Simulation summary

crystal, space group, system, method, remark, result
a-InGaZnO (In:Ga:Zn = 3:1:2), -, "O atom (neighbours Zn at 2.04 Å (which has 4 O), In at 2.07 Å (6 O), In at 2.24 Å (5 O), In at 2.29 Å (5 O); 2.71 Å from the defect) at an O vacancy (charge 0; the missing O was bonded to 3 In; nearest metals In at 1.3 Å, In at 1.9 Å, In at 2.6 Å, In at 3.6 Å and Zn at 3.8 Å), convolved with a 1 eV broadening function, energies calibrated on the observed peak of ZnO", r²SCAN with half a core hole, such values missed their lab check; a learned potential made the glass, onset of the O K-edge absorption (where the cross-section reaches 0.25 Mb) 530.72 eV; centroid of the O K-edge absorption (over 528 to 548 eV) 538.49 eV; peak energy of the O K-edge absorption (1st of 3 peaks) 533.5 eV; peak energy of the O K-edge absorption (2nd of 3 peaks) 539.0 eV; peak energy of the O K-edge absorption (3rd of 3 peaks) 546.0 eV
4H-SiC, P63mc, "Mg on Si's site next to vanadium (V, which isn't a vacancy) on Si's site, 4H polytype, charge 0, spin 1/2, on the hexagonal site of Si and the quasi-cubic site of Si, about C1 symmetry, nucleus: C with 3 Si at 1.82 to 1.83 Å and 1 Mg at 2.08 Å, 3.43 Å from the atom with the most spin", HSE, -, principal ¹³C hyperfine value (smallest in size) 0.83 MHz; principal ¹³C hyperfine value (middle in size) 0.91 MHz; principal ¹³C hyperfine value (largest in size) 47.2 MHz; core-polarization part of the isotropic ¹³C hyperfine coupling -17.7 MHz